Computed values

LaYCu<sub>2</sub>As<sub>4</sub> [P4mm, #99] / DFT-r2SCAN / imaginary part of the interband dielectric function at 3 eV: 15 / imaginary part of the interband dielectric function at 5 eV: 8.1
Ti<sub>3</sub>Ni<sub>5</sub> [P4/mmm, #123] / DFT-r2SCAN / imaginary part of the interband dielectric function at 3 eV: 31 / imaginary part of the interband dielectric function at 5 eV: 10
La3Ga2Ge3 [I4cm] / DFT-r2SCAN / imaginary part of the interband dielectric function at 3 eV: 16 / imaginary part of the interband dielectric function at 5 eV: 8.6
TaFePt<sub>2</sub> [P4/mmm, #123] / DFT-r2SCAN / imaginary part of the interband dielectric function at 0.5 eV: 34 / imaginary part of the interband dielectric function at 0.75 eV: 42 / imaginary part of the interband dielectric function at 1 eV: 39 / imaginary part of the interband dielectric function at 1.25 eV: 40 / imaginary part of the interband dielectric function at 1.5 eV: 47 / imaginary part of the interband dielectric function at 2 eV: 27